Formula  System  Theory  Remark  Result
amorphous Si3N4 with 4.3 NH2 and 4.3 NH per 100 Å² of surface  reaction N-H* + MoOF4 → N-MoOF3* + HF at a full inhibitor layer of acetylacetone (enol) (bound by Hacac + NH2* → C5H7O2* + NH3; 3.4 per nm²), 1.16 nm² periodic slab model  r²SCAN+rVV10  not checked against measurements; its edge-sharing tetrahedra may be unusually reactive; one patch of a glass that a learned potential made; the slab has a lower form  energy of the adsorbed products relative to the separated reactants 0.33 eV; ΔE_rxn (separated reactants → separated products) 0.71 eV
an O vacancy in amorphous InGaZnO4 of low density (5.53 g/cm³)  168-atom sample no. 8  HSE06 (relaxed in HSE06) + transition-state theory with r²SCAN prefactors  a learned potential made the glass; not checked against measurements  log10 of the effective defect diffusivity in cm²/s at 100 °C, Fermi level at the conduction band minimum, including trapping at charge 0 -23.4; log10 of the effective defect diffusivity in cm²/s at 200 °C, Fermi level at the conduction band minimum, including trapping at charge 0 -18.9; log10 of the effective defect diffusivity in cm²/s at 300 °C, Fermi level at the conduction band minimum, including trapping at charge 0 -15.9; log10 of the effective defect diffusivity in cm²/s at 400 °C, Fermi level at the conduction band minimum, including trapping at charge 0 -13.8
amorphous In-Ga-Zn oxide (In:Ga:Zn = 1:2:1)  In atom (neighbours O at 2.08, 2.09, 2.15, 2.28 and 2.31 Å; H at 2.03 Å; nearest metal In at 3.05 Å; 2.03 Å from the defect) with the most spin in its sphere at an O vacancy holding two H (charge +1; as H2; the missing O was bonded to 2 In, 1 Ga and 1 Zn; nearest metals Zn at 2.3 Å, In at 2.3 Å, In at 2.5 Å, Ga at 2.5 Å and In at 3.3 Å)  r²SCAN  a learned potential made the glass; this form is never the stable one in HSE06  s-projected atomic spin population (PAW sphere) 0.045 electrons; atomic p spin population (PAW sphere) 0.038 electrons; atomic d spin population ρd within the PAW radius 0.015 electrons
dissociative electron ionisation of an isolated NbCl4(NCO) molecule into NbCl4⁺, neutral NCO and 2 outgoing electrons  -  ωB97M-V//ωB97X-D3(BJ)  not checked against measurements  Eth (thermochemical, 0 K) 10.89 eV
the gas-phase ligand exchange IrCl(CO)3 + BH3 → IrH(CO)3 + BH2Cl  -  collision theory for hard spheres 5 Å across  not checked against measurements; no saddle was found, and the real rate may be far lower  upper bound on log10 k_HPL at 100 °C (k in cm³/molecule/s) -9.2; upper bound on log10 k_HPL at 200 °C (k in cm³/molecule/s) -9.2; upper bound on log10 k_HPL at 300 °C (k in cm³/molecule/s) -9.1; upper bound on log10 k_HPL at 400 °C (k in cm³/molecule/s) -9.1
loss of one F atom from adsorbed SiCl2F2 to the surface, forming SiCl2F* and F*, on Si-terminated NiSi2(111)  -  r²SCAN+rVV10//rev-vdW-DF2  the same calculation in rev-vdW-DF2 missed its lab check; DFT didn't follow the whole path  forward barrier Ea,fwd, referenced to the adsorbed reactant 1.07 eV; transition-state energy referenced to the vapor-phase reactant 0.72 eV
decomposition of adsorbed Al(CH3)2 to adsorbed Al(CH3) and adsorbed CH3 on Al/Rh-terminated RhAl(110)  -  harmonic transition-state theory on rev-vdW-DF2  this method missed its lab check on barriers  lg(k_fwd/s⁻¹) at 200 °C 10.3; lg(k_fwd/s⁻¹) at 300 °C 10.7; lg(k_fwd/s⁻¹) at 400 °C 11.0; common logarithm of the rate constant of the back reaction in s⁻¹ per site, at 300 °C and unit coverages 7.9
F-terminated β-Ga2O3(010) (11.6 F/nm²)  top Ga atom (originally bonded to 3 F and 2 O) carrying 1 OCH3 (the surface has 1 F fewer), in-plane supercell area: 1.37 nm2  r²SCAN+rVV10  the surface is metastable, as it has a lower form  Ga Bader charge 2.06 e; total ligand charge from Bader analysis -0.59 e; distance the Ga atom is displaced outwards 0.01 Å; shortest bond length between the Ga atom and the surface 1.86 Å; number of remaining Ga–surface bonds 4
amorphous In-Ga mixed oxide with a molar In-to-Ga ratio of 1:2  O atom (bonded to 2 In and 2 Ga at 1.86 to 2.56 Å), non-defective cell, melt-quench realization 1  HSE06 on r²SCAN geometries  such values missed their lab check; a learned potential made the glass  C_Q(¹⁷O) 3.78 MHz
gaseous WEtF5  name: ethylpentafluorotungsten  ωB97X-D3(BJ)  -  ∠(F–W–F)_max 168 degrees
the gas-phase reaction TiCp2Me2 + H2 → TiCp2HMe + CH4  -  transition-state theory on PBE0-D3(BJ)//ωB97M-V  not checked against measurements  log10 k_eff (s⁻¹) per molecule at 100 Pa co-reactant pressure and 200 °C -5.9; log10 k_eff (s⁻¹) per molecule at 100 Pa co-reactant pressure and 300 °C -4.3; log10 k_eff (s⁻¹) per molecule at 100 Pa co-reactant pressure and 400 °C -3.2
a single Nb adatom on two layers of pseudomorphic Nb on Mo(110)  -  transition-state theory on r²SCAN+rVV10  not checked against measurements; functionals disagree on its spin; the added element's arrangement is assumed; only a scale, as the barrier is under 3 kT  hopping rate per path in the easiest direction at 400 °C 9.4e+10 s⁻¹
gaseous V(NMe2)3  name: tris(dimethylamido)vanadium  binary-encounter-Bethe (BEB) theory on Hartree-Fock orbitals with an ωB97M-V threshold  not checked against measurements; Hartree-Fock's electronic state may differ from DFT's  electron-impact TICS at 8 eV 0.189 Å²; electron-impact TICS at 10 eV 0.770 Å²; electron-impact TICS at 12 eV 1.74 Å²; electron-impact TICS at 15 eV 3.90 Å²; electron-impact TICS at 20 eV 9.36 Å²; electron-impact TICS at 30 eV 17.8 Å²
clean Si(100)-p(2×2) surface with asymmetric dimers  N atom (bonded to 2 C and Zr; one of 2 alike) of intact adsorbed Zr(NMe2)4, at a coverage of 0.85/nm²  HSE06 ΔSCF on r²SCAN+rVV10 geometries  its lab check passed, but had no case like this  EB(N 1s) (adsorbate-free surface E_vac = 0, calibrated to one experimental line) 403.02 eV
gas-phase dissociative electron attachment e⁻ + InMe2(NH3) → InMe(NH3)⁻ (as loosely held pieces) + CH3  -  CCSD(T)//ωB97X-D3(BJ)  not checked against measurements  Eth (thermochemical, 0 K) 1.27 eV
clean (0001) facet of Ru  reaction MoO2Cl2 → MoO2Cl* + Cl* at a full inhibitor layer of butylphosphonic acid (bound by BuPO3H2 → PC4H10O3* + ½ H2; 5.7 per nm²), 1.57 nm² periodic slab model  rev-vdW-DF2//r²SCAN+rVV10  not checked against measurements; an inhibitor lifts off the surface, over an unknown barrier; includes a rearrangement of the surface; the inhibitors move aside, over an unknown barrier; the reference layer relaxed to a lower form; the top may be a constrained point on the way into the layer  TS energy relative to separated reactants -0.20 eV
H-precovered Al0.25Ga0.75N(000-1)  reaction Mg(C5H5)2(g) + H* → MgC5H5* + C5H6(g) (exchange with a surface group; the molecule's C atom bonds to the surface group's H atom, and the rest of the molecule stays on the surface) at a surface N atom, fractional H surface coverage 0.75, slab supercell with 1.04 nm² surface area per side  HSE06-D3(BJ)//r²SCAN+rVV10  not checked against measurements; one random arrangement of the alloy  adsorption energy before reaction (negative if bound) -1.10 eV; ΔE_rxn from the separated reactants to the separated products -0.26 eV; energy of reaction from isolated reactants to adsorbed products, before any product desorbs 0.08 eV
dissociative electron ionisation of an isolated GeF2(OH) molecule into GeF(OH)⁺, atomic fluorine and 2 outgoing electrons  -  PBE0-D3(BJ)//ωB97X-D3(BJ)  not checked against measurements  Eth (thermochemical, 0 K) 13.40 eV
N-doped SiGe (F-43m, 7.3×10²⁰ cm⁻³, 3.12% of Ge sites substituted)  ordered alloy, neutral dopants in a periodic supercell, undoped r2SCAN lattice parameters, 3m site symmetry, without SOC  TASK on r²SCAN geometries  not checked against measurements; the conduction band edge is ill-defined  change in energy on doping of the lowest minority-spin level arising from the splitting of the conduction band edge -0.205 eV; spectral weight of the lowest level of the split conduction band edge (minority spin) 37 %; dopant-induced shift ΔE of the second-lowest sublevel of the minority-spin conduction-band edge 0.062 eV; spectral weight of the second-lowest minority-spin level derived from the conduction-band edge 22 %; shift on doping of the third-lowest level into which the conduction band edge splits (minority spin) 0.192 eV; spectral weight of the third-lowest level into which the conduction band edge splits (minority spin) 33 %
H adatom on Cl-terminated Ge(100)(2×1), both atoms of each dimer bearing one Cl  surface coverage 0.78 /nm²  r²SCAN+rVV10  distant slab atoms move, so it may depend on the cell's size; a bond of the surface opens  shortest adsorbate–surface H–Ge distance 1.53 Å
unsupported (111) nanosheet comprising 5 cationic layers of orthorhombic Pca21-ZrO2  polar c axis, NH2⁻ groups added to the positive face and H⁺ ions to the negative face, 1 of each per 46 Å² surface cell  one-shot HSE06 on r²SCAN+rVV10 orbitals and geometries  not checked against measurements; sensitive to the arrangement of H; the k-mesh can miss a band edge  bulk-based EA of the positively polarized surface 1.67 eV; E_vac − E_CBM(bulk) at the negative polar face 1.61 eV
gas-phase reaction CH3N(CH3)CHO → CH3N(CH3)CO + H  -  rev-vdW-DF2//PBE0-D3(BJ)  not checked against measurements  molar reaction enthalpy at 298 K 387.6 kJ mol⁻¹
wurtzite AlN with 41.7% Sc on the cation sublattice  uniform switching path through layered-hexagonal, (0001) film, ε_biax = -2%, one quasirandom Al28Sc20N48 cell  r²SCAN+rVV10  -  ½ΔP on switching, c-axis component 117.1 μC/cm²; average displacement of the anions with respect to the cations 1.150 Å; path-averaged Z* per anion -2.96 e
amorphous In-Zn mixed oxide with a molar In-to-Zn ratio of 5:1  O atom (bonded to 4 In at 2.10 to 2.35 Å), non-defective cell, melt-quench realization 1  r²SCAN with semicore states  such values missed their lab check; a learned potential made the glass  C_Q(¹⁷O) -3.04 MHz
gaseous bismuth trichloride (BiCl3)  Bi atom (bonded to 3 Cl), free molecule  RPBE ΔSCF on r²SCAN+rVV10 geometries  its lab check passed, but lacked some of these elements; its calibration, in a metal, may not carry over  Bi 4f7/2 CEBE (vs. vacuum, calibrated to one measured line) 166.50 eV
wurtzite AlN with Be on 16.7% of the cation sites and Ti on 16.7% of the cation sites  stress-free, one quasi-random Al32Be8Ti8N48 cell, single domain  HSE06  the same calculation in r2SCAN+rVV10 missed its lab check  d33 piezoelectric coefficient 12.7 pm/V; d31 piezoelectric coefficient -4.1 pm/V; d15 piezoelectric coefficient -0.7 pm/V; d33,f of a substrate-clamped film along the c axis 8.81 pm/V
C2H6* on the Si-terminated RhSi(011) surface (MnP structure type, axes b < a < c)  -  r²SCAN+rVV10//rev-vdW-DF2  the same calculation in rev-vdW-DF2 missed its lab check  chemisorption or physisorption energy (negative if bound) -0.30 eV; formation energy referenced to gas-phase CH4 and H2 0.50 eV
gas-phase reaction Rh(acac)(cod) → Rh(acac) + cod  acac: acetylacetonato, cod: 1,5-cyclooctadiene  CCSD(T)//PBE0-D3(BJ)  not checked against measurements; a ground state's spin is unsure  reaction enthalpy for bond cleavage at 298 K 398.3 kJ mol⁻¹
ZnO  N_i defect, charge +2, spin 1/2, about Cs symmetry, nucleus: O with 1 N at 1.36 Å and 1 Zn at 2.04 Å, 1.36 Å from the atom with the most spin  HSE06  this charge is never the stable one  smallest-magnitude principal value of the ¹⁷O hyperfine tensor 6.46 MHz; intermediate-magnitude principal value of the ¹⁷O hyperfine tensor 9.71 MHz; largest-magnitude principal value of the ¹⁷O hyperfine tensor -68.0 MHz; core-polarisation term of the isotropic ¹⁷O HFCC 18.8 MHz
freestanding (-101)-oriented monoclinic HfO2 (P21/c) thin film with a thickness of 8 cation layers  with 5 adsorbed H2O per face in a 35 Å² surface unit cell  one-shot HSE06 on r²SCAN+rVV10 orbitals and geometries  not checked against measurements; some molecules are loosely bound and turn easily; sensitive to the arrangement of H; the k-mesh can miss a band edge  higher of the two faces' vacuum levels minus the valence band edge energy 6.84 eV; lower of the two faces' vacuum levels minus the valence band edge energy 6.73 eV; higher-vacuum-level-side electron affinity 1.03 eV; depth of the conduction band minimum below the lower of the two surface vacuum levels 0.92 eV; computed band gap (counting any surface states) 5.81 eV
alpha-cristobalite SiO2 (101) surface, single silanol coverage 4.9 /nm²  reaction O-SiCl3* + H → O-SiCl2* + HCl (ligand's removal by a hydrogen atom; following O-H* + SiCl4 → O-SiCl3* + HCl; the grafted Si is bonded to one O of the surface), 1.63 nm² simulation cell  transition-state theory on HSE06-D3(BJ)//r²SCAN+rVV10  not checked against measurements  log10 of the reaction rate per free site in s⁻¹ from the gas at 1 Torr and 100 °C -3.5; log10 of the reaction rate per free site in s⁻¹ from the gas at 1 Torr and 200 °C -1.6; log10 of the reaction rate per free site in s⁻¹ from the gas at 1 Torr and 300 °C -0.3; log10 of the reaction rate per free site in s⁻¹ from the gas at 1 Torr and 400 °C 0.6
gaseous CoCl2(tmeda)  name: dichloro(tetramethylethylenediamine)cobalt  ωB97M-V without VV10//ωB97X-D3(BJ)  not checked against measurements  static isotropic electronic polarizability α_iso 21.4 Å3